Compound & System & Method & Remark & Result \\
\hline
bare In$_{0.5}$Ga$_{0.5}$As (110) substrate & surface Ga atom (bonded to 3 As, and to O of the adsorbate; 0.6 Å below the adsorbate-free surface's top heavy atom) beside intact adsorbed H2O, adsorption density 0.69 nm⁻² & r2SCAN on r2SCAN+rVV10 geometries & the alloy is an ordered stand-in & Bader charge of Ga (ground state) 0.83 e; Bader charge of Ga (with the core hole, counting its charge) 0.78 e \\
amorphous HfO2 with 6.7 OH per nm² & band of the bend of OH bonded to two Hf (mixed with the antisymmetric Hf-O stretch of O bonded to two Hf; the 2nd highest in wavenumber of 4 such; 2 modes per cell) at the reacting site after the step O-H* + HfCl4 → O-HfCl3* + HCl, 1.2 nm² cell & rev-vdW-DF2 & such values missed their lab check in r2SCAN+rVV10; one small patch, and a learned potential made the glass; the product may have lower forms & harmonic wavenumber (intensity-weighted mean) 803 cm-1 \\
beta-Ga$_{2}$O$_{3}$ & mercury dopant on a gallium site ($\mathrm{Hg_{Ga}}$), charge 0, spin 1/2, on the Ga site with 6 O at a mean 2.00 Å, about C1 symmetry, nucleus: O with 2 Ga at 1.82 Å and 1 Hg at 2.10 Å, 2.1 Å from the atom with the most spin & HSE06 & - & isotropic ¹⁷O hyperfine coupling a -64.4 MHz; axial ¹⁷O hyperfine coupling b (A∥ = a + 2b) -22.4 MHz; quadrupole coupling eQVzz/h of ¹⁷O 8.15 MHz; field-gradient asymmetry η 0.38; net spin on the atom (in its Voronoi cell) 0.132 electrons; net s spin on the atom (in its PAW sphere) 0.008 electrons \\
(100) surface of Si$_{0.5}$Ge$_{0.5}$ in the 2×1 reconstruction with one Cl at each end of every dimer & etch step (*Ge)GeCl3 + H(g) → *Ge• + GeHCl3(g) (H• breaking the last Ge-Ge back bond; once the site has reacted with 2 Cl2), at a site with one Ge that starts bonded to Cl at 2.17, Cl at 2.17, Cl at 2.19 and Ge at 2.57 Å, whose 2.57 Å bond breaks, 1.22 nm² cell & HSE06-D3(BJ)//r2SCAN+rVV10 & includes the strain of a crowded layer; its k-points omit Γ, so the gap may be too wide; one random arrangement of the alloy & calculated gap of the thin slab with its surface states (before the step) 2.02 eV; highest occupied level of the slab (before the step, relative to vacuum) -6.86 eV; lowest unoccupied level of the slab (before the step, relative to vacuum) -4.83 eV; calculated gap of the thin slab with its surface states (at the transition state) 1.90 eV \\